With HSE06 ΔSCF on r2SCAN geometries, we obtain for the strontium-vacancy pair (SrHf–VO) in m-HfO$_{2}$ (charge 0, on the O site with 3 Hf at 2.04 to 2.14 Å, atom: Sr with 7 O at 2.27 to 3.09 Å, part of the defect) (remark: such values missed their lab check, which had only other elements) a Sr 3d BE shift referenced to the strontium-on-hafnium defect with charge -2 of 1.55 eV.